Computed values

compound	case	theory	remark	thermodynamically stable charge state for E_F at the Al₀.₂₅Ga₀.₇₅N valence band maximum [e]	charge state with the lowest formation energy for E_F at the CBM of Al₀.₂₅Ga₀.₇₅N [e]
H_i near the SiO₂/Al₀.₂₅Ga₀.₇₅N interfaces (polar faces of Al₀.₂₅Ga₀.₇₅N)	3.6 Å into the amorphous SiO2 from interface 1, the metal face, (0001), of Al0.25Ga0.75N against SiO2, bonded to 1 O at charge +1, bonded to 1 Si at charge -1	hybrid DFT (HSE06)	one site in one model; shallow levels aren't counted; the defect moves or rebonds away from this site; its depth differs with its charge	1	-1